First-principles data

* ThRu2Ge2 [I4/mmm]: r²SCAN ΔEf -0.75 eV atom⁻¹